Computed values

[r²SCAN] α-PbO (space group P4/nmm, No. 129), Ir(Pb) defect, 1 out of 16: total spin moment ms of the cell = 1 μB
[MS2] half-Heusler TiPtGe, Te(Ge) defect, x_Te = 25% (remark: doubtful: the moment doesn't fit the electron count, so bands are partly filled on this k-mesh): total spin moment ms of the cell = 1.899 μB, highest spin magnetic moment among all atomic sites = 0.442 μB